DFT results

- PtSnTe (P2₁/c): r2SCAN+rVV10 formation energy -0.56 eV per atom
- Ba2CuO2Br2 (P21/m): r2SCAN+rVV10 (remark: the magnetic order is undecided) largest atomic moment 0.56 μB, magnetisation 0.06 T, lead of parallel spins over the best other order -0.1 meV per magnetic atom
- zinc telluride (P6₄22): r²SCAN electronic permittivity by r2SCAN 10.86; vs observed: ZnTe (F-43m): electronic permittivity 7.4
- TlIrTe2 (P-3m1): r2SCAN+rVV10 formation energy -0.28 eV per atom
- PbCl₂·2H₂O (P2₁): r2SCAN+rVV10 theoretical least direct gap 4.33 eV
- Li₇Ge₂O₆F₃ (Cmc2₁): r2SCANh theoretical band gap 5.81 eV
- BaB₂S₂O₁₀ (P3₂21): an optimally tuned hybrid with spin-orbit coupling theoretical band gap 10.08 eV
- ZnBeGe₂N₄ (P4̄2m): r2SCANh theoretical band gap 3.45 eV